Within r2SCAN meta-GGA, Sc6SiS5 [#12] is found to have a density of 3.48 g/cm³, an energy above competing phases of 3 meV/atom, a cohesive energy of 5.55 eV/atom and a states at Fermi level of 0.42 per eV per atom.

Within r2SCAN meta-GGA, Mg5BaGe3 [#62] is found to have a density of 3.86 g/cm³, an energy above competing phases of 5 meV/atom and a cohesive energy of 2.92 eV/atom.

Within r2SCAN+rVV10, Al8As6S3 [#36] is found to have a density of 3.27 g/cm³, an energy above competing phases of 29 meV/atom and a cohesive energy of 4.16 eV/atom.

Cu2La2O5 [#55] was studied in r2SCAN+U, where its density equals 7.17 g/cm³ and its energy above competing phases equals 18 meV/atom.

Within r2SCAN meta-GGA, TcGa7Si8O28 [#1] is found to have a density of 4.28 g/cm³ and a cohesive energy of 5.74 eV/atom.

Ho2Pt [I4/mcm] was studied in r2SCAN meta-GGA, where its density equals 11.74 g/cm³, its energy above competing phases equals 116 meV/atom and its states at Fermi level equals 1.00 per eV per atom.

Mn2ScSbO6 [C2/c] was studied in r2SCAN+U, where its density equals 4.99 g/cm³ and its energy above competing phases equals -26 meV/atom.

Ba2Cu [P-3m1] was studied in r2SCAN+rVV10, where its density equals 4.01 g/cm³, its energy above competing phases equals 108 meV/atom, its cohesive energy equals 2.76 eV/atom and its states at Fermi level equals 0.93 per eV per atom.

Within r2SCAN meta-GGA, Li2Si2O5 [Pbcn] is found to have a density of 2.51 g/cm³, an energy above competing phases of 2 meV/atom and a cohesive energy of 5.80 eV/atom. Experimentally, Li2Si2O5 (phase not stated) has a density of 2.45 g/cm³ (single crystal).

Within r2SCAN meta-GGA, PdMgSe [#216] is found to have a density of 6.09 g/cm³, an energy above competing phases of 269 meV/atom, a cohesive energy of 3.50 eV/atom and a states at Fermi level of 0.09 per eV per atom.

Within r2SCAN+rVV10, LaDyO2Cl2 [Pmma] is found to have a density of 6.23 g/cm³ and an energy above competing phases of 14 meV/atom.

Al14Ba12O33 [#1] was studied in r2SCAN meta-GGA, where its density equals 4.13 g/cm³, its energy above competing phases equals 42 meV/atom and its cohesive energy equals 6.06 eV/atom.

Within r2SCAN+rVV10, PbSc2B3 [#187] (spin-unpolarized) is found to have a density of 6.59 g/cm³, a cohesive energy of 5.78 eV/atom and a states at Fermi level of 0.371 per eV per atom.

SnIn4Se2S6 [#8] was studied in r2SCAN meta-GGA, where its density equals 4.89 g/cm³, its energy above competing phases equals 24 meV/atom and its cohesive energy equals 3.41 eV/atom.

Within r2SCAN meta-GGA, In8Ge7O28C [#8] is found to have a density of 5.69 g/cm³, an energy above competing phases of 47 meV/atom and a cohesive energy of 4.77 eV/atom.

Within r2SCAN+rVV10, Pr4PdO7 [C2/m] is found to have a density of 7.26 g/cm³ and an energy above competing phases of 12 meV/atom.

Within r2SCAN meta-GGA, Hf4ZrNi15 [P4/mmm] is found to have a density of 11.06 g/cm³, an energy above competing phases of 37 meV/atom, a cohesive energy of 5.50 eV/atom and a states at Fermi level of 0.17 per eV per atom.

Within r2SCAN meta-GGA, ZrHf4Pb5O15 [#148] is found to have a density of 7.93 g/cm³, an energy above competing phases of 59 meV/atom and a cohesive energy of 6.23 eV/atom.

Within r2SCAN+rVV10, Au (gold) [#167] is found to have a density of 18.33 g/cm³, an energy above competing phases of 54 meV/atom, a cohesive energy of 3.76 eV/atom and a states at Fermi level of 0.26 per eV per atom. When Au (Fm-3m) is measured, the density is 19.3 g/cm³ (pure) and the cohesive energy is 3.81 eV per atom (0 K).

Within r2SCAN+rVV10, AlBe3PON4 [#4] is found to have a density of 3.23 g/cm³, an energy above competing phases of 4 meV/atom and a cohesive energy of 5.77 eV/atom.

Within r2SCAN meta-GGA, Zr5CN4 [#87] is found to have a density of 7.10 g/cm³, an energy above competing phases of 3 meV/atom, a cohesive energy of 7.31 eV/atom and a states at Fermi level of 0.31 per eV per atom.

Within r2SCAN+U, UCu16Gd7O32 [#3] is found to have a density of 7.62 g/cm³ and an energy above competing phases of 34 meV/atom.

Within r2SCAN+rVV10, KMo3Se3 [P63/m] is found to have a density of 5.91 g/cm³, an energy above competing phases of -113 meV/atom and a cohesive energy of 4.67 eV/atom.

Ta2Ti2Al3La4Ba2CsO22 [#14] was studied in r2SCAN meta-GGA, where its density equals 6.55 g/cm³, its energy above competing phases equals 2 meV/atom and its cohesive energy equals 6.75 eV/atom.

Ca3Ga2Ge3O12 garnet was studied in DFT (PBEsol), where its density equals 4.84 g/cm³ and its energy above competing phases equals -40 meV/atom.

Sn9Te10 [P4/mmm] was studied in r2SCAN+rVV10, where its density equals 6.37 g/cm³, its cohesive energy equals 3.18 eV/atom and its states at Fermi level equals 0.489 per eV per atom.

Within r2SCAN meta-GGA, Mo6CrHgSi14N28 [#174] is found to have a density of 3.87 g/cm³, an energy above competing phases of 35 meV/atom and a cohesive energy of 5.78 eV/atom.

Within r2SCAN meta-GGA, Cu8Ba3KS8 [#6] is found to have a density of 5.14 g/cm³, an energy above competing phases of 8 meV/atom, a cohesive energy of 4.11 eV/atom and a states at Fermi level of 0.27 per eV per atom.

Ba2SiTe2S2 [#11] was studied in r2SCAN+rVV10, where its density equals 4.70 g/cm³, its energy above competing phases equals -33 meV/atom and its cohesive energy equals 4.55 eV/atom.

Within r2SCAN meta-GGA, Zn2SrSi2 [#139] is found to have a density of 4.80 g/cm³, an energy above competing phases of -15 meV/atom, a cohesive energy of 3.18 eV/atom and a states at Fermi level of 0.16 per eV per atom.

Cu2MgGeTe4 [I-4] was studied in r2SCAN meta-GGA, where its density equals 5.35 g/cm³, its energy above competing phases equals 39 meV/atom and its cohesive energy equals 3.13 eV/atom.

Eu3Li3Te2O12 garnet was studied in r2SCAN meta-GGA, where its density equals 6.38 g/cm³, its energy above competing phases equals -45 meV/atom and its cohesive energy equals 4.80 eV/atom.